Computed values

LaLuO3 in Pnma, site: Lu / r²SCAN+U ΔSCF, scaled to measurement / position of the lowest-energy 4f-5d absorption band of trivalent cerium 2.46 eV
K2Sr3Br8 in C2/m / r²SCAN+U ΔSCF, scaled to measurement / position of the lowest-energy 4f-5d absorption band of trivalent cerium 3.48 eV / Ce³⁺ 5d → 4f emission band position 3.36 eV
Gd3NCl6 in P-1, triclinic / r²SCAN+U ΔSCF, scaled to measurement / position of the lowest-energy 4f-5d absorption band of trivalent cerium 3.03 eV